DFT results

[r²SCAN+rVV10] KS6 [P1]: density = 2.00 g/cm³, energy above competing phases = 32 meV/atom, cohesive energy = 3.10 eV/atom
[r2SCAN meta-GGA] Al2Be7C2N4(11-20) surface [R-3c]: ionization potential = 4.75 eV
[a calculation of effective masses (r²SCAN on HSE06's structure, without spin-orbit coupling)] SrO (strontium oxide) [P63/mmc]: holes' distance to the next band at their edge = 0.29 eV
[GW (G0W0 from HSE06)] InGaSbAs [P3m1], start: HSE06: calculated band gap = 0.57 eV
[r²SCAN+U ΔSCF, scaled to measurement] LuAlO3 (lutetium aluminum oxide) [Ia-3]: estimated energy of Ce³⁺'s lowest 4f-5d absorption = 2.71 eV
[r2SCAN meta-GGA] Hg3ZnS4 [I-42m]: electronic permittivity by r2SCAN = 8.89
[r2SCAN meta-GGA] TlCo3O6 (thallium cobalt oxide) [C2/m]: net magnetic moment = 0.00 μB per atom
[r²SCAN+rVV10] Ba3PtO [Pm-3m]: volume = 29.0 Å³ per atom
[r²SCAN+rVV10] CsYTe4 (cesium yttrium telluride) [I4/mcm]: formation energy = -1.13 eV per atom
[r²SCAN+rVV10] Cs2Rb3Na2Ag8V5O20 [I-42m]: electrons' distance to the next band at their edge = 0.06 eV, holes' least distance to the next band, among the states near their edge = 0.25 eV, hole mass in the lightest direction = 2.63 mₑ, distance from the holes' edge to the other spin's = 0.00 eV, holes' distance to the next band at their edge = 0.40 eV
[r²SCAN+rVV10] MgP2Rb2S6 [Pnnm]: calculated least direct gap = 3.03 eV
[r2SCAN meta-GGA] Ge5Te2S8 [I-4]: net magnetic moment = 0.00 μB per atom
[r2SCAN meta-GGA] BO6Sc3(021) surface [Pnma]: surface energy = 1.37 J/m²
[HSE06 hybrid DFT] ordered MgTe0.5Se0.5 [Pmmn]: calculated least direct gap = 2.29 eV, calculated band gap with spin-orbit coupling = 1.76 eV
[r2SCAN meta-GGA] CaCu3Rh4O12 (calcium copper rhodium oxide) [Im-3]: net magnetic moment = 0.05 μB per atom
[r2SCAN meta-GGA] Ti3TaN2 (titanium tantalum nitride) [Cmcm], (112) facet: surface energy = 2.66 J/m²
[r2SCAN meta-GGA] Bi3IrO6 (bismuth iridium oxide) [Ia-3], (321) facet (remark: may be polar): surface energy = 0.27 J/m²
[r2SCAN meta-GGA] Zr35Ru [P-6m2]: volume = 23.1 Å³ per atom
[r2SCAN meta-GGA] Ba5Ru9O28 [P1]: shear modulus = 32 GPa, Young's modulus = 86 GPa
[r2SCAN meta-GGA] Cu2PdMoTe4 (copper palladium molybdenum telluride) [P-42m]: formation energy = -0.24 eV per atom
[r2SCAN meta-GGA] LiHf2N3 (lithium hafnium nitride) [P63/mmc]: volume = 12.8 Å³ per atom
[r²SCAN+rVV10] As2Rb6TeZn [R-3m]: net magnetic moment = 0.00 μB per atom
[r2SCAN meta-GGA] ScGe2 (scandium germanide) [Cmcm], (101) facet: surface energy = 1.10 J/m²
[r2SCAN meta-GGA] O5SbTa [P21/c]: density = 7.68 g/cm³, energy above competing phases = -22 meV/atom, cohesive energy = 5.76 eV/atom